* Si(001) + 1 C + 2 F + 1 H − 1 Si (structure 401387): r²SCAN energy relative to the initial configuration -8.22 eV